Simulation summary

Q: What does SevenNet-0 (machine-learned potential) give for Ca₃GeO₅ [I4/mcm]?
A: The bulk elastic modulus is 90 GPa.

Task: estimate the r2SCAN result for ordered Ti₀.₅Hf₂.₅Ta₂ [P4/mmm].
Answer: bulk elastic modulus 129 GPa

Task: estimate the MACE-MPA-0 (machine-learned potential) result for Cd3SSeTe [Imm2].
Answer: bulk elastic modulus 41 GPa

Q: What does LDA give for Rb2KNF6 [Fm-3m]?
A: The bulk elastic modulus is 55 GPa.

Q: What does r2SCAN give for CoNiMn₂ [P6̄m2] (remark: doubtful: the run may have ended in a false, metastable or unconverged electronic or spin state)?
A: The bulk elastic modulus is 290 GPa.

Task: estimate the PBEsol result for YSn3 [Cmcm] (at 2 GPa).
Answer: bulk elastic modulus 74 GPa

Task: estimate the PET-MAD-S 1.6 (machine-learned potential) result for CuAlSeS [P4̄].
Answer: bulk elastic modulus 74 GPa

Q: What does r2SCAN give for Pt₃Ni₃Zn₂ [Pmmm]?
A: The bulk elastic modulus is 206 GPa.

Task: estimate the PET-OMAD-S (machine-learned potential) result for Ag2CaCl4 [C2/m] (on the lattice of Ag2CaBr4).
Answer: bulk elastic modulus 11 GPa

Q: What does SevenNet-0 (machine-learned potential) give for Nb2Mn3Mo [R-3m]?
A: The bulk elastic modulus is 196 GPa.

Task: estimate the PET-OMat-S (machine-learned potential) result for CoNi₄Pd₃ [Cmmm].
Answer: bulk elastic modulus 177 GPa

Task: estimate the r2SCAN result for Lu₂C [R3̄m].
Answer: bulk elastic modulus 78 GPa

Q: What does PET-OMat-S (machine-learned potential) give for Hf₃TaSiGe [Ama2]?
A: The bulk elastic modulus is 148 GPa.

Q: What does HSE06 give for HfTiNbSn [P4mm]?
A: The bulk elastic modulus is 132 GPa.

Q: What does PBEsol give for CdHg₄Se₂Te₃ [I4̄m2]?
A: The bulk elastic modulus is 45 GPa.

Q: What does r2SCAN+D3(BJ) give for Ti₄Ta₄TeSe₃ [I4mm] (remark: doubtful)?
A: The bulk elastic modulus is 71 GPa.

Q: What does PET-OMat-S (machine-learned potential) give for ScVFe₂C [P4/mmm]?
A: The bulk elastic modulus is 147 GPa.

Task: estimate the PBEsol result for FeCo₃Ag [Cmcm].
Answer: bulk elastic modulus 190 GPa

Q: What does PET-MAD-S 1.6 (machine-learned potential) give for La3Ni2S6 [I4/mmm]?
A: The bulk elastic modulus is 75 GPa.

Task: estimate the PBEsol result for CaP₂GeO₆ [R3̄] (remark: doubtful: the cell's symmetry or starting geometry may have kept it from a lower structure).
Answer: bulk elastic modulus 68 GPa

Task: estimate the MACE-MPA-0 (machine-learned potential) result for NaLaZr₂O₆ [Pmn2₁].
Answer: bulk elastic modulus 138 GPa

Task: estimate the r2SCAN result for YIrIn [C2/m].
Answer: bulk elastic modulus 86 GPa

Task: estimate the MACE-MPA-0 (machine-learned potential) result for ZrSn₃S₄Te₄ [C2].
Answer: bulk elastic modulus 25 GPa

Task: estimate the SevenNet-l3i5 (machine-learned potential) result for TiNi₆Zn [P6̄m2].
Answer: bulk elastic modulus 194 GPa